First-principles data

HSE06 + one-dimensional multiphonon theory run on beta-Si3N4 (P63/m), Si on N's site, on the N site with 3 Si neighbours at a mean 1.73 Å, net spin 0 μB at charge +1 and 1 μB at charge 0 (remark: one charge is never the lowest (negative U); depends on where the coupling is taken; such values missed their lab check badly, and real capture can be far faster) finished: direct NMP electron capture cross section, 300 K, charge state +1 = 1.1e-14 cm², direct NMP electron capture cross section, 150 K, charge state +1 = 1.9e-14 cm², direct NMP electron capture cross section, 450 K, charge state +1 = 9.4e-15 cm², Cn (300 K, direct multiphonon capture, defect charge q = +1 before capture) = 1.5e-07 cm³/s, Eσ for electron capture near 300 K, initial charge state q = +1 = -0.02 eV
HSE06 + one-dimensional multiphonon theory run on monoclinic HfO2, hafnium-site technetium, spin-polarized, total moment 1 μB at charge state +2 and 2 μB at charge state +1 (remark: the host also self-traps holes; such values missed their lab check badly, and real capture can be far faster) finished: σp (direct multiphonon, 300 K, q = +1) = 1.2e-18 cm², σp (direct multiphonon, 150 K, q = +1) = 1.8e-19 cm², σp (direct multiphonon, 450 K, q = +1) = 2.7e-18 cm², direct multiphonon hole capture coefficient at 300 K for the defect in charge state +1 = 8.1e-12 cm³/s, activation energy of the hole capture cross section near 300 K for charge state +1 = 0.06 eV
HISS + one-dimensional multiphonon theory with HSE06 coupling run on monoclinic ZrO2 (P21/c, No. 14), zirconium-site cobalt, spin-polarized, total moment 5 μB at charge state 0 and 4 μB at charge state -1 (remark: the host also self-traps holes; near or past the s-wave limit, so it only shows fast capture; such values missed their lab check badly, and real capture can be far faster) finished: σp (direct multiphonon, 300 K, q = -1) = 7.8e-13 cm²
HISS + one-dimensional multiphonon theory with HSE06 coupling run on α-quartz SiO2 (P3221), Ga on Si's site, net spin 2 μB at charge +1 and 1 μB at charge 0, in a metastable form at charge 0 (remark: from an extrapolated curve; such values missed their lab check badly, and real capture can be far faster) finished: σp (direct multiphonon, 300 K, q = 0) = 6.6e-16 cm²
DD-r²SCAN + one-dimensional multiphonon theory with HSE06 coupling run on diamond-cubic Ge (Fd-3m), C on Ge's site next to a vacancy of Ge, net spin 2 μB at charge -2 and 1 μB at charge -3 (remark: the spin is unsure; less sure for a partly filled level; depends on the cell's size; from an extrapolated curve; such values missed their lab check badly, and real capture can be far faster) finished: direct NMP electron capture cross section, 300 K, charge state -2 = 6.1e-17 cm²
r²SCAN + one-dimensional multiphonon theory with HSE06 coupling run on 4H-SiC (P63mc, No. 186), silicon-site technetium, h configuration on the Si sublattice, M(q = 0) = 1 μ_B, M(q = -1) = 0 μ_B (remark: other routes probably dominate; such values missed their lab check badly, and real capture can be far faster) finished: direct NMP electron capture cross section, 300 K, charge state 0 = 1.3e-17 cm²
DD-r²SCAN + one-dimensional multiphonon theory with HSE06 coupling run on wurtzite GaN, gallium-site manganese, spin-polarized, total moment 2 μB at charge state +2 and 3 μB at charge state +1 (remark: such values missed their lab check badly, and real capture can be far faster) finished: σp (direct multiphonon, 300 K, q = +1) = 1.4e-16 cm²
DD-r²SCAN + one-dimensional multiphonon theory with HSE06 coupling run on bixbyite In2O3 (Ia-3), Fe on In's site, on the In site with 6 O neighbours at a mean 2.19 Å, net spin 4 μB at charge +1 and 5 μB at charge 0 (remark: other routes probably dominate; such values missed their lab check badly, and real capture can be far faster) finished: direct NMP electron capture cross section, 300 K, charge state +1 = 6e-24 cm²